First-principles data

* near-interfacial In DB backed by one O and two P in the HfO2/InP(001) heterostructure (In-terminated substrate), in InP, 1.0 Å from the lower cation-terminated InP(001)/HfO2 interface (no. 2): HISS (remark: one site in one model; one charge is only metastable; the carrier is trapped on other atoms nearby; a charge may be bound only by the small cell; the same calculation in HSE06 failed its lab check on Si and SiC) thermodynamic charge transition level ε(+1/0) referenced to the InP valence band maximum 2.19 eV, thermodynamic charge transition level ε(0/-1) referenced to the InP valence band maximum 1.87 eV